Benchmark for Li4CdGe2S7 (Cc)

Density: calculated: r²SCAN 2.89 g/cm³ | experiment: 2.926 g/cm³ (monoclinic, X-ray density)
Band gap: calculated: HSE06 3.73 eV; r²SCAN 3.09 eV | experiment: 3.6 eV (monoclinic, approximate)